We ran r2SCAN on Al7Mg2 in C2/m, #12 and found that its net magnetization is 0.00 Bohr magnetons per atom.
We ran r2SCAN on a neutral vacant oxygen site (VO) in RhLuO3 in Pnma, #62 (O-rich) and found that its defect formation energy is 3.83 eV.
When Ti3HfBa4O12 in I4mm, #107 is calculated with HSE06, the formation energy is -3.28 eV atom⁻¹.
We ran r2SCAN on SrLa4Si3O13 in P63 and found that its modulus of rigidity is 57 GPa and its Young modulus is 147 GPa.